First-principles data

an O vacancy with added S near the interface of amorphous HfO2 on amorphous In2O3, 2.4 Å into the amorphous In2O3 from interface 1 by HSE (remark: one site in one model; a metastable level; the glass itself may hold the carrier; includes a wider rearrangement of the stack; this method missed its lab check) => E(+3/+2) − EV, with EV of amorphous In₂O₃ 1.41 eV